compound	space group	theory	result
Cs6Au3H2Br	C2/m	r2SCAN+rVV10	mean atoms-in-molecules (AIM) basin volume for Cs 41.3 Å3; mean atoms-in-molecules (AIM) basin volume for Au 49.6 Å3; mean atoms-in-molecules (AIM) basin volume for H 23.6 Å3; mean atoms-in-molecules (AIM) basin volume for Br 45.1 Å3
Cs2SiP2	Ibam	hybrid DFT (HSE06)	calculated smallest direct gap 2.36 eV; calculated band gap including spin-orbit coupling 2.04 eV
rubidium terbium holmium telluride Rb3Tb2HoTe6	C2/m	r2SCAN+rVV10	enthalpy of formation -1.7 eV per atom
AgPd(IO3)3	P-1	r2SCAN shifted to the HSE06 gap	index of refraction at 589 nm along a principal axis tilted 26° from b 2.08; refractive index n at 28° from [100] (λ = 589 nm) 2.15; 589 nm refractive index for polarization 44° off the c-axis 2.23